formula, symmetry, functional, remark, formation energy per atom [eV atom⁻¹]
ZrP₂O₆F₂, P3̄m1, rev-vdW-DF2, -, -2.85
MgIrLi₂, I4/mmm, RPA@r²SCAN, -, -0.08
ordered YTa₀.₅Nb₀.₅O₄, P2, DFT (r2SCAN), -, -3.56
TiNi2, Fd-3m, vdW-DF-C09, doubtful: it includes the strain energy of another functional's geometry, -0.39
TiIrRhAl, I4̄m2, DFT-PBEsol, -, -1.00
MnZn₂, P4/mmm, DFT (r2SCAN), not the ground state; doubtful, 0.11
AuAg₂SnBi, P3m1, MACE-MPA-0 (machine-learned potential), -, 0.11
Fe5CoPd3Pt, Pmm2, hybrid DFT (HSE06), doubtful: it includes the strain energy of another functional's geometry, -0.30
SrGeH₆, Fm3̄m, SevenNet-0 (machine-learned potential), -, -0.07
CsKZn2P2, P-3m1, DFT-PBEsol, -, -0.43
CuIn₂BiSe₂, I4̄m2, MACE-MPA-0 (machine-learned potential), -, -0.26
carbon dioxide, R3̄c, r²SCAN+rVV10, -, -1.40